r²SCAN run on cubic diamond (carbon), substitutional nitrogen paired with substitutional aluminum, q = -2 (remark: such values missed their lab check; one k-point can split like atoms by about 0.3 eV) finished: initial-state C 1s core-level binding-energy shift relative to the perfect crystal, averaged over 2 atoms 2.8 Å from the defect center = -1.94 eV, initial-state C 1s core-level binding-energy shift relative to the perfect crystal, averaged over 2 atoms 2.9 Å from the defect center = -1.71 eV, carbon 1s initial-state chemical shift in binding energy, referenced to the perfect lattice and averaged over the 2 atoms in the lower-valued of 2 distinct sets lying 3.0 Å from the centre of the defect = -1.48 eV, C 1s BE(defective) − BE(pristine), initial state only, single atom, higher-valued of 2 kinds of site at 3.0 Å from the defect centre = -1.31 eV
r²SCAN run on 4H-silicon carbide (space group P6_3mc), silver substituting for silicon, polytype 4H, defect charge -3, Si position with 4-fold C coordination at 1.88-1.89 Å (remark: such values missed their lab check) finished: initial-state C 1s core-level binding energy shift relative to the pristine crystal for an atom 2.1 Å from the defect center = -2.16 eV, initial-state C 1s core-level binding-energy shift relative to the perfect crystal, averaged over 3 atoms 2.2 Å from the defect center = -2.29 eV